Task: estimate the HSE06 on r2SCAN geometries result for La-doped ZnO (P63mc, 2.78% of Zn sites substituted, 1.2×10²¹ cm⁻³) (periodic neutral impurities, r2SCAN lattice of the undoped host, spin-orbit coupling neglected) (remark: not checked against measurements).
Answer: shift of the valence band edge on doping (aligned at the host's cores) -0.015 eV, spectral weight kept by the valence band edge 90 %, share of the valence band edge on La 0.1 %, shift of the conduction band edge on doping (aligned at the host's cores) -0.076 eV, spectral weight kept by the conduction band edge 94 % and share of the conduction band edge on La 1.1 %

Q: What does HSE06 on r2SCAN geometries give for ZnO:In (P6₃mc) with [In] = 8.8×10²⁰ cm⁻³ (2.08% of Zn sites) (periodic neutral impurities, r2SCAN lattice of the undoped host, spin-orbit coupling neglected) (remark: not checked against measurements)?
A: The shift of the valence band edge on doping (aligned at the host's cores) is -0.020 eV, the spectral weight kept by the valence band edge is 97 %, the share of the valence band edge on In is 0.1 %, the shift of the conduction band edge on doping (aligned at the host's cores) is -0.208 eV, the spectral weight kept by the conduction band edge is 98 % and the share of the conduction band edge on In is 4.8 %.

Q: What does HSE06 on r2SCAN geometries give for ZnO (P63mc) with Lu on 2.78% of the Zn sites (1.2×10²¹ cm⁻³) (periodic array of neutral dopants, at the undoped r2SCAN lattice, no spin-orbit coupling) (remark: not checked against measurements)?
A: The shift of the valence band edge on doping (aligned at the host's cores) is -0.030 eV, the spectral weight kept by the valence band edge is 90 %, the share of the valence band edge on Lu is 0.1 %, the shift of the conduction band edge on doping (aligned at the host's cores) is -0.122 eV, the spectral weight kept by the conduction band edge is 99 % and the share of the conduction band edge on Lu is 2.0 %.

Task: estimate the LAK on r2SCAN geometries result for boron-doped 4H-SiC (P6_3mc) containing 1.3×10²¹ cm⁻³ of substitutional B_Si (2.78% of that sublattice) (ordered array of neutral impurities on hexagonal (h) sites, 4 nearest-neighbor C, pure host's r2SCAN lattice, local symmetry 3m, spin-orbit coupling neglected) (remark: not checked against measurements; another form is close in energy, and other methods may prefer it).
Answer: shift of the valence band edge on doping (aligned at the host's cores) 0.164 eV, spectral weight kept by the valence band edge 93 %, share of the valence band edge on B 1.8 %, shift of the conduction band edge on doping (aligned at the host's cores) 0.111 eV, spectral weight kept by the conduction band edge 99 % and share of the conduction band edge on B 0.3 %

Q: What does TASK on r2SCAN geometries give for Ga-site-doped InGaZnO4 (R3m, Hf/(Hf + Ga) = 6.25 at.%, N_Hf = 7.7×10²⁰ cm⁻³) (gallium and zinc occupying different crystal layers, neutral dopant superlattice, r2SCAN cell parameters of the undoped host, SOC excluded) (remark: not checked against measurements)?
A: The shift of the valence band edge on doping (aligned at the host's cores) is -0.030 eV, the spectral weight kept by the valence band edge is 96 %, the share of the valence band edge on Hf is 0.1 %, the shift of the conduction band edge on doping (aligned at the host's cores) is -0.006 eV, the spectral weight kept by the conduction band edge is 99 % and the share of the conduction band edge on Hf is 0.7 %.

Task: estimate the r²SCAN result for GaAs (space group F-43m) doped with B to 1.4×10²¹ cm⁻³ (6.25% substitution of Ga) (periodic neutral impurities, r2SCAN lattice of the undoped host, spin-orbit coupling neglected) (remark: not checked against measurements).
Answer: shift of the valence band edge on doping (aligned at the host's cores) -0.004 eV, spectral weight kept by the valence band edge 96 %, share of the valence band edge on B 0.9 %, shift of the conduction band edge on doping (aligned at the host's cores) -0.154 eV, spectral weight kept by the conduction band edge 96 % and share of the conduction band edge on B 4.2 %

Q: What does r²SCAN give for carbon-doped SiGe (F-43m) with a dopant concentration of 8.7×10²⁰ atoms/cm³ (3.7% of the germanium replaced) (ordered alloy, neutral dopants in a periodic supercell, undoped r2SCAN lattice parameters, without SOC) (remark: not checked against measurements)?
A: The shift of the valence band edge on doping (aligned at the host's cores) is -0.013 eV, the spectral weight kept by the valence band edge is 96 %, the share of the valence band edge on C is 1.1 %, the shift of the conduction band edge on doping (aligned at the host's cores) is -0.062 eV, the spectral weight kept by the conduction band edge is 83 % and the share of the conduction band edge on C is 4.4 %.

Q: What does HSE06 on r2SCAN geometries give for GaN (P63mc) with Te on 2.08% of the N sites (9.2×10²⁰ cm⁻³) (periodic array of neutral dopants, at the undoped r2SCAN lattice, no spin-orbit coupling) (remark: not checked against measurements)?
A: The shift of the valence band edge on doping (aligned at the host's cores) is 0.122 eV, the spectral weight kept by the valence band edge is 74 %, the share of the valence band edge on Te is 15 %, the shift of the conduction band edge on doping (aligned at the host's cores) is -0.118 eV, the spectral weight kept by the conduction band edge is 94 % and the share of the conduction band edge on Te is 0.6 %.

Task: estimate the TASK on r2SCAN geometries result for SnO2 (P42/mnm) with Ti on 6.25% of the Sn sites (1.7×10²¹ cm⁻³) (periodic array of neutral dopants, at the undoped r2SCAN lattice, no spin-orbit coupling) (remark: not checked against measurements).
Answer: shift of the valence band edge on doping (aligned at the host's cores) 0.053 eV, spectral weight kept by the valence band edge 99 %, share of the valence band edge on Ti 0.0 %, shift of the conduction band edge on doping (aligned at the host's cores) 0.219 eV, spectral weight kept by the conduction band edge 92 % and share of the conduction band edge on Ti 1.2 %

Q: What does LAK on r2SCAN geometries give for 3C-SiC (F-43m) with Sb on 3.12% of the C sites (1.5×10²¹ cm⁻³) (periodic array of neutral dopants, at the undoped r2SCAN lattice, no spin-orbit coupling) (remark: not checked against measurements)?
A: The shift of the valence band edge on doping (aligned at the host's cores) is 0.440 eV, the spectral weight kept by the valence band edge is 52 %, the share of the valence band edge on Sb is 27 %, the shift of the conduction band edge on doping (aligned at the host's cores) is -0.178 eV, the spectral weight kept by the conduction band edge is 97 % and the share of the conduction band edge on Sb is 4.7 %.

Task: estimate the HSE06 on r2SCAN geometries result for In2O3 (Ia-3) with Sn on 3.12% of the In sites (9.5×10²⁰ cm⁻³) (periodic array of neutral dopants, site beside 6 O, at the undoped r2SCAN lattice, site symmetry -3, no spin-orbit coupling) (remark: not checked against measurements; another form is close in energy, and other methods may prefer it).
Answer: shift of the valence band edge on doping (aligned at the host's cores) -0.041 eV, spectral weight kept by the valence band edge 97 %, share of the valence band edge on Sn 0.1 %, shift of the conduction band edge on doping (aligned at the host's cores) -0.183 eV, spectral weight kept by the conduction band edge 99 % and share of the conduction band edge on Sn 2.8 %

Task: estimate the r²SCAN result for Se-doped β-Ga2O3 (C2/m, 2.78% of O sites substituted, 1.6×10²¹ cm⁻³) (periodic array of neutral dopants, site beside 3 Ga (1 of them tetrahedral), at the undoped r2SCAN lattice, no spin-orbit coupling) (remark: not checked against measurements).
Answer: shift of the valence band edge on doping (aligned at the host's cores) -0.123 eV, spectral weight kept by the valence band edge 71 %, share of the valence band edge on Se 2.3 %, shift of the conduction band edge on doping (aligned at the host's cores) 0.139 eV, spectral weight kept by the conduction band edge 96 % and share of the conduction band edge on Se 1.6 %

Task: estimate the TASK on r2SCAN geometries result for InAs (space group F-43m) doped with Si to 1.1×10²¹ cm⁻³ (6.25% substitution of In) (periodically arranged neutral impurities, cell dimensions from r2SCAN+rVV10 for the undoped crystal, no spin-orbit interaction) (remark: not checked against measurements).
Answer: shift of the valence band edge on doping (aligned at the host's cores) -0.116 eV, spectral weight kept by the valence band edge 95 %, share of the valence band edge on Si 0.5 %, shift of the conduction band edge on doping (aligned at the host's cores) -0.238 eV, spectral weight kept by the conduction band edge 96 % and share of the conduction band edge on Si 4.0 %

Task: estimate the HSE06 on r2SCAN geometries result for the P-4m2 phase of Si3Ge in which aluminum substitutes for 4.17% of the silicon atoms (1.5×10²¹ dopants per cm³) (ordered alloy, periodic array of neutral dopants, site beside 2 Si and 2 Ge, at the undoped r2SCAN lattice, site symmetry mm2, no spin-orbit coupling) (remark: not checked against measurements; another form is close in energy, and other methods may prefer it).
Answer: shift of the valence band edge on doping (aligned at the host's cores) 0.189 eV, spectral weight kept by the valence band edge 94 %, share of the valence band edge on Al 3.9 %, shift of the conduction band edge on doping (aligned at the host's cores) 0.069 eV, spectral weight kept by the conduction band edge 99 % and share of the conduction band edge on Al 2.2 %

Q: What does r²SCAN give for SnO2 (P42/mnm) with As on 6.25% of the Sn sites (1.7×10²¹ cm⁻³) (periodic array of neutral dopants, at the undoped r2SCAN lattice, no spin-orbit coupling) (remark: not checked against measurements)?
A: The shift of the valence band edge on doping (aligned at the host's cores) is 0.008 eV, the spectral weight kept by the valence band edge is 99 %, the share of the valence band edge on As is 0.0 %, the shift of the conduction band edge on doping (aligned at the host's cores) is -0.494 eV, the spectral weight kept by the conduction band edge is 87 % and the share of the conduction band edge on As is 9.3 %.

Task: estimate the HSE06 on r2SCAN geometries result for Si-doped β-Ga2O3 (C2/m, 8.33% of Ga sites substituted, 3.2×10²¹ cm⁻³) (charge-neutral periodic doping, site bonded to 4 oxygen atoms, cell fixed to the undoped r2SCAN lattice, no spin-orbit interaction) (remark: not checked against measurements).
Answer: shift of the valence band edge on doping (aligned at the host's cores) -0.096 eV, spectral weight kept by the valence band edge 88 %, share of the valence band edge on Si 0.2 %, shift of the conduction band edge on doping (aligned at the host's cores) -0.384 eV, spectral weight kept by the conduction band edge 98 % and share of the conduction band edge on Si 2.5 %

Q: What does LAK on r2SCAN geometries give for 3C-SiC (F-43m) with N on 0.926% of the Si sites (4.5×10²⁰ cm⁻³) (periodic array of neutral dopants, at the undoped r2SCAN lattice, site symmetry 3m, no spin-orbit coupling) (remark: not checked against measurements)?
A: The shift of the valence band edge on doping (aligned at the host's cores) is 0.004 eV, the spectral weight kept by the valence band edge is 87 %, the share of the valence band edge on N is 1.0 %, the spin splitting of the valence band edge (minority minus majority) is -0.071 eV, the shift of the conduction band edge on doping (aligned at the host's cores) is 0.031 eV and the spectral weight kept by the conduction band edge is 95 %.

Q: What does LAK on r2SCAN geometries give for Al-substituted beta-Ga2O3 (C2/m, Ga-site fraction 1.67%, dopant concentration 6.3×10²⁰ cm⁻³) (charge-neutral periodic doping, site bonded to 6 oxygen atoms, cell fixed to the undoped r2SCAN lattice, dopant site symmetry m, no spin-orbit interaction) (remark: not checked against measurements; another form is close in energy, and other methods may prefer it)?
A: The shift of the valence band edge on doping (aligned at the host's cores) is 0.007 eV, the spectral weight kept by the valence band edge is 100 %, the share of the valence band edge on Al is 0.0 %, the shift of the conduction band edge on doping (aligned at the host's cores) is 0.015 eV, the spectral weight kept by the conduction band edge is 100 % and the share of the conduction band edge on Al is 0.4 %.

Q: What does TASK on r2SCAN geometries give for SiGe (space group F-43m) doped with P to 1.5×10²¹ cm⁻³ (6.25% substitution of Ge) (ordered alloy, neutral dopants in a periodic supercell, undoped r2SCAN lattice parameters, without SOC) (remark: not checked against measurements)?
A: The shift of the valence band edge on doping (aligned at the host's cores) is -0.125 eV, the spectral weight kept by the valence band edge is 97 %, the share of the valence band edge on P is 2.3 %, the shift of the conduction band edge on doping (aligned at the host's cores) is -0.146 eV, the spectral weight kept by the conduction band edge is 97 % and the share of the conduction band edge on P is 5.9 %.

Q: What does r²SCAN give for R3m InGaZnO4 with 25% of the In atoms replaced by Al (3.1×10²¹ cm⁻³) (gallium and zinc occupying different crystal layers, neutral dopant superlattice, r2SCAN cell parameters of the undoped host, SOC excluded) (remark: not checked against measurements)?
A: The shift of the valence band edge on doping (aligned at the host's cores) is 0.047 eV, the spectral weight kept by the valence band edge is 97 %, the share of the valence band edge on Al is 0.0 %, the shift of the conduction band edge on doping (aligned at the host's cores) is 0.087 eV, the spectral weight kept by the conduction band edge is 99 % and the share of the conduction band edge on Al is 2.7 %.

Q: What does TASK on r2SCAN geometries give for bismuth-doped SiGe (F-43m) with a dopant concentration of 8.7×10²⁰ atoms/cm³ (3.7% of the silicon replaced) (ordered alloy, neutral dopants in a periodic supercell, undoped r2SCAN lattice parameters, without SOC) (remark: not checked against measurements)?
A: The shift of the valence band edge on doping (aligned at the host's cores) is -0.019 eV, the spectral weight kept by the valence band edge is 98 %, the share of the valence band edge on Bi is 4.1 %, the shift of the conduction band edge on doping (aligned at the host's cores) is -0.103 eV, the spectral weight kept by the conduction band edge is 87 % and the share of the conduction band edge on Bi is 5.9 %.

Q: What does TASK on r2SCAN geometries give for Si3Ge in the P-4m2 structure with 2.08% substitution of Si by Te (7.5×10²⁰ cm⁻³) (ordered alloy, periodic array of neutral dopants, site beside 2 Si and 2 Ge, at the undoped r2SCAN lattice, site symmetry mm2, no spin-orbit coupling) (remark: not checked against measurements; another form is close in energy, and other methods may prefer it)?
A: The shift of the valence band edge on doping (aligned at the host's cores) is -0.099 eV, the spectral weight kept by the valence band edge is 97 %, the share of the valence band edge on Te is 2.8 %, the shift of the conduction band edge on doping (aligned at the host's cores) is -0.115 eV, the spectral weight kept by the conduction band edge is 96 % and the share of the conduction band edge on Te is 4.0 %.

Task: estimate the r²SCAN result for Ge (Fd-3m) with Al on 1.56% of the Ge sites (6.8×10²⁰ cm⁻³) (periodic array of neutral dopants, at the undoped r2SCAN lattice, no spin-orbit coupling, conduction band edge taken at L) (remark: not checked against measurements).
Answer: shift of the valence band edge on doping (aligned at the host's cores) 0.070 eV, spectral weight kept by the valence band edge 98 %, share of the valence band edge on Al 1.2 %, shift of the conduction band edge on doping (aligned at the host's cores) 0.062 eV, spectral weight kept by the conduction band edge 96 % and share of the conduction band edge on Al 0.5 %

Q: What does TASK on r2SCAN geometries give for Zn-site-doped InGaZnO4 (R3m, Sn/(Sn + Zn) = 6.25 at.%, N_Sn = 7.7×10²⁰ cm⁻³) (gallium and zinc occupying different crystal layers, neutral dopant superlattice, r2SCAN cell parameters of the undoped host, SOC excluded) (remark: not checked against measurements; its carriers just fill a band of the ordered array, and might be free in a random alloy)?
A: The shift of the valence band edge on doping (aligned at the host's cores) is -0.067 eV, the spectral weight kept by the valence band edge is 89 %, the share of the valence band edge on Sn is 0.1 %, the shift of the conduction band edge on doping (aligned at the host's cores) is -0.242 eV, the spectral weight kept by the conduction band edge is 93 % and the share of the conduction band edge on Sn is 5.2 %.

Q: What does LAK on r2SCAN geometries give for Lu-doped ZnO (P63mc, 6.25% of Zn sites substituted, 2.6×10²¹ cm⁻³) (periodic neutral impurities, r2SCAN lattice of the undoped host, spin-orbit coupling neglected) (remark: not checked against measurements)?
A: The shift of the valence band edge on doping (aligned at the host's cores) is -0.008 eV, the spectral weight kept by the valence band edge is 77 %, the share of the valence band edge on Lu is 0.1 %, the shift of the conduction band edge on doping (aligned at the host's cores) is -0.006 eV, the spectral weight kept by the conduction band edge is 98 % and the share of the conduction band edge on Lu is 4.3 %.

Task: estimate the LAK on r2SCAN geometries result for H-doped ZnO (P63mc, 2.78% of O sites substituted, 1.2×10²¹ cm⁻³) (non-SOC calculation, ordered array of charge-neutral dopants, undoped r2SCAN cell parameters, dopant point group 3m) (remark: not checked against measurements; another form is close in energy, and other methods may prefer it).
Answer: shift of the valence band edge on doping (aligned at the host's cores) -0.032 eV, spectral weight kept by the valence band edge 88 %, share of the valence band edge on H 0.0 %, shift of the conduction band edge on doping (aligned at the host's cores) 0.178 eV, spectral weight kept by the conduction band edge 95 % and share of the conduction band edge on H 2.4 %

Task: estimate the TASK on r2SCAN geometries result for SnO2 (P42/mnm) with Zr on 3.12% of the Sn sites (8.6×10²⁰ cm⁻³) (periodic array of neutral dopants, at the undoped r2SCAN lattice, no spin-orbit coupling) (remark: not checked against measurements).
Answer: shift of the valence band edge on doping (aligned at the host's cores) -0.004 eV, spectral weight kept by the valence band edge 100 %, share of the valence band edge on Zr 0.0 %, shift of the conduction band edge on doping (aligned at the host's cores) 0.136 eV, spectral weight kept by the conduction band edge 95 % and share of the conduction band edge on Zr 0.4 %

Task: estimate the HSE06 on r2SCAN geometries result for Be-doped ZnO (P63mc, 6.25% of Zn sites substituted, 2.6×10²¹ cm⁻³) (periodic neutral impurities, r2SCAN lattice of the undoped host, spin-orbit coupling neglected) (remark: not checked against measurements).
Answer: shift of the valence band edge on doping (aligned at the host's cores) -0.055 eV, spectral weight kept by the valence band edge 88 %, share of the valence band edge on Be 0.0 %, shift of the conduction band edge on doping (aligned at the host's cores) 0.034 eV, spectral weight kept by the conduction band edge 99 % and share of the conduction band edge on Be 1.8 %

Q: What does LAK on r2SCAN geometries give for GaN (P63mc) with Te on 1.39% of the N sites (6.1×10²⁰ cm⁻³) (periodic array of neutral dopants, at the undoped r2SCAN lattice, no spin-orbit coupling) (remark: not checked against measurements)?
A: The shift of the valence band edge on doping (aligned at the host's cores) is 0.035 eV, the spectral weight kept by the valence band edge is 93 %, the share of the valence band edge on Te is 9.3 %, the shift of the conduction band edge on doping (aligned at the host's cores) is -0.024 eV, the spectral weight kept by the conduction band edge is 96 % and the share of the conduction band edge on Te is 0.4 %.

Q: What does LAK on r2SCAN geometries give for Nb-substituted SnO2 (P42/mnm, Sn-site dopant fraction x = 4.17%, N_Nb = 1.1×10²¹ cm⁻³) (periodic neutral impurities, r2SCAN lattice of the undoped host, spin-orbit coupling neglected) (remark: not checked against measurements; dopant states pin the Fermi level, so the carrier count is an estimate)?
A: The shift of the valence band edge on doping (aligned at the host's cores) is -0.006 eV, the spectral weight kept by the valence band edge is 100 %, the share of the valence band edge on Nb is 0.0 %, the spin splitting of the valence band edge (minority minus majority) is -0.002 eV, the shift of the conduction band edge on doping (aligned at the host's cores) is 0.145 eV and the spectral weight kept by the conduction band edge is 91 %.

Q: What does TASK on r2SCAN geometries give for nitrogen-doped GaAs (F-43m) with a dopant concentration of 6.9×10²⁰ atoms/cm³ (3.12% of the arsenic replaced) (periodic neutral impurities, r2SCAN lattice of the undoped host, spin-orbit coupling neglected) (remark: not checked against measurements)?
A: The shift of the valence band edge on doping (aligned at the host's cores) is -0.034 eV, the spectral weight kept by the valence band edge is 95 %, the share of the valence band edge on N is 1.3 %, the shift of the conduction band edge on doping (aligned at the host's cores) is -0.666 eV, the spectral weight kept by the conduction band edge is 52 % and the share of the conduction band edge on N is 5.9 %.

Q: What does r²SCAN give for 4H-SiC (P63mc) with P on 6.25% of the Si sites (3.0×10²¹ cm⁻³) (periodic array of neutral dopants, site beside 4 C (quasi-cubic), at the undoped r2SCAN lattice, site symmetry 3m, no spin-orbit coupling) (remark: not checked against measurements; another form is close in energy, and other methods may prefer it)?
A: The shift of the valence band edge on doping (aligned at the host's cores) is -0.080 eV, the spectral weight kept by the valence band edge is 95 %, the share of the valence band edge on P is 0.9 %, the shift of the conduction band edge on doping (aligned at the host's cores) is -0.126 eV, the spectral weight kept by the conduction band edge is 99 % and the share of the conduction band edge on P is 8.9 %.